AuLiO2 in I4122 | DFT-r2SCAN | magnitude of CQ(O): 8.97 MHz | max. NQR freq. (O): 2.47 MHz
Ti3ZnNa2O8 in R3m | DFT-r2SCAN | magnitude of CQ(Ti): 28.0 MHz | max. NQR freq. (Ti): 5.96 MHz